Within PBE+D3(BJ), a 2D form of TaSnTe4 (space group P2/m, #10) (2L) is found to have a density of states within about 0.2 eV of the Fermi energy of 0.325 states/eV per atom.

The (100) surface of Mg3RuC4 (space group Immm) (5.1 Å film) was studied in PBEsol, where its density of states within about 0.2 eV of the Fermi energy equals 0.560 states/eV per atom.

Within vdW-DF-C09, a sheet of GeGa2Te4 (space group R3m) (2 layers) is found to have a density of states within about 0.2 eV of the Fermi energy of 0.272 states/eV per atom.

A sheet of TiOBr (space group Pmmn) (1 layer) was studied in r2SCAN, where its density of states within about 0.2 eV of the Fermi energy equals 0.527 states/eV per atom.